Within rev-vdW-DF2, an ordered monolayer of the carboxylic acid C7H5F9O2 (R-COOH → RCOO* + H*, R = 1H,1H,2H,2H-perfluorohexyl, H* on a surface anion) on bare monoclinic HfO2(001) (2.53 molecules per nm², 2 per cell) (remark: this kind of calculation missed its lab check; includes a rearrangement of the surface) is found to have a monolayer thickness (from the uncoated surface's top atom to the molecules', not counting H) of 7.0 Å. Within rev-vdW-DF2, an ordered monolayer of the phosphonic acid C10H6F17O3P (R-PO(OH)2 → RPO3H* + H*, R = 1H,1H,2H,2H-perfluorodecyl, H* on a surface anion) on pristine AlN(10-10) (2.59 molecules per nm², 2 per cell) (remark: this kind of calculation missed its lab check; protons moved, so the layer isn't quite the equation's product) is found to have a monolayer thickness (from the uncoated surface's top atom to the molecules', not counting H) of 12.3 Å.